{"formula": "monoclinic Th-Pd-In compound Th₄Pd₁₀In₂₁", "sg": "C2/m", "xc": "r2SCAN meta-GGA", "N_6d(E_F) of Th in states/(eV·Th atom)": 0.58, "N_5f(E_F) of Th in states/(eV·Th atom)": 0.21, "N_4d(E_F) of Pd in states/(eV·Pd atom)": 0.15, "N_5s(E_F) of In in states/(eV·In atom)": 0.046, "N_5p(E_F) of In in states/(eV·In atom)": 0.19}
{"formula": "monoclinic Tl₂Cr₂TeSe₆", "sg": "C2/m", "xc": "r²SCAN+rVV10", "mean Tl Bader volume [Å³]": 30.6, "mean Cr Bader volume [Å³]": 10.9, "mean Te Bader volume [Å³]": 21.4, "mean Se Bader volume [Å³]": 29.7}
{"formula": "trigonal Hf-Ni-Al compound Hf₂Ni₆Al", "sg": "P3̄m1", "xc": "r2SCAN meta-GGA", "reflectivity for light of wavelength 450 nm [%]": 58, "reflectivity for light of wavelength 550 nm [%]": 60, "reflectivity for light of wavelength 633 nm [%]": 61, "reflectivity for light of wavelength 650 nm [%]": 62}
{"formula": "monoclinic YSiS₃", "sg": "P2₁/c", "xc": "r2SCAN meta-GGA", "average Y Bader charge [e]": 2.08, "average Si Bader charge [e]": 2.02, "average S Bader charge [e]": -1.37}
{"formula": "cubic Sc-Ni-Cu-Ga compound ScNiCuGa", "sg": "F4̄3m", "xc": "r2SCAN meta-GGA", "mean Sc Bader volume [Å³]": 10.0, "mean Ni Bader volume [Å³]": 15.5, "mean Cu Bader volume [Å³]": 14.7, "mean Ga Bader volume [Å³]": 15.6}
{"formula": "tetragonal Rb₂USCl₅", "sg": "I4mm", "xc": "r²SCAN+U", "electron DOS effective mass [m0]": 13, "N_c at 300 K [cm⁻³]": 1.1e+21, "CB1–CB2 separation within the CBM spin channel [eV]": 0.00, "effective mass of a hole (m*_h) [m0]": 4.3, "effective hole mass for density of states calculations [m0]": 6.0, "effective DOS N_v (T = 300 K) [cm⁻³]": 3.7e+20}
{"formula": "rhombohedral Ba₂Pd₆SnP (barium palladium tin phosphide)", "sg": "R3̄m", "xc": "r2SCAN meta-GGA", "P-site V_zz [×10²¹ V/m²]": 2.35, "asymmetry parameter η of the P EFG tensor": 0.00}
{"formula": "monoclinic KAgMoBr₆ (potassium silver molybdenum bromide)", "sg": "C2/c", "xc": "r²SCAN+U+rVV10", "hole effective mass along [010] [m0]": 8.9, "hole effective mass at 4° from the normal to the bc plane [m0]": 10, "hole effective mass at 4° from the c axis [m0]": 14}
{"formula": "CaAg3Au", "sg": "I4mm", "xc": "r2SCAN meta-GGA", "Im ε_inter at ħω = 0.5 eV": 79, "Im ε_inter at ħω = 0.75 eV": 29, "Im ε_inter at ħω = 1 eV": 20, "Im ε_inter at ħω = 1.25 eV": 17, "Im ε_inter at ħω = 1.5 eV": 13, "Im ε_inter at ħω = 2 eV": 13}
{"formula": "MgPd2", "sg": "I4/mmm", "xc": "r2SCAN meta-GGA", "average Mg Bader charge [e]": 1.59, "average Pd Bader charge [e]": -0.79}
{"formula": "Cu3In2GaSe6", "sg": "C2", "xc": "r2SCAN meta-GGA", "occupation n_3d per Cu atom": 9.8, "centroid of the occupied Cu 3d PDOS (E_VBM = 0) [eV]": -1.80, "occupation n_5s per In atom": 1.1, "centroid of the occupied In 5s PDOS (E_VBM = 0) [eV]": -6.65, "occupation n_5p per In atom": 1.5, "occupation n_4s per Ga atom": 1.1}
{"formula": "rhombohedral La₆MoO₁₂ (lanthanum molybdenum oxide)", "sg": "R3̄", "xc": "r2SCAN meta-GGA", "occupation n_2p per O atom": 4.8, "centroid of the occupied O 2p PDOS (E_VBM = 0) [eV]": -1.43}
{"formula": "Zr5AgSb3", "sg": "P63/mcm", "xc": "r2SCAN meta-GGA", "DOS at the Fermi level [per eV per atom]": 0.49}
{"formula": "tetragonal Mn-Ni-Pd compound Mn₄Ni₁₅Pd", "sg": "P4/mmm", "xc": "r2SCAN meta-GGA", "minimum manganese–nickel bond distance d_min [Å]": 2.50, "smallest nickel–nickel separation d_min [Å]": 2.50, "minimum nickel–palladium bond distance d_min [Å]": 2.52}
{"formula": "monoclinic Hf(Se₂O₅)(SeO₄)", "sg": "Cc", "xc": "r2SCAN meta-GGA", "mean Hf Bader volume [Å³]": 10.1, "mean Se Bader volume [Å³]": 13.1, "mean O Bader volume [Å³]": 16.6}
{"formula": "tetragonal CsNa₂VSe₄ (cesium sodium vanadium selenide)", "sg": "I4̄2m", "xc": "r²SCAN+rVV10", "electron effective mass [m0]": 1.20}